DFT results

compound; space group; theory; result
Hf5Zr5Sn6; Amm2, #38; r²SCAN; "number of electrons in occupied 5p states per Sn atom 3.0; occupied Sn 5p band centre relative to E_F -2.99 eV"
hexagonal Yb2Fe17; -; r²SCAN; magnetic moment 2.37 μ_B/atom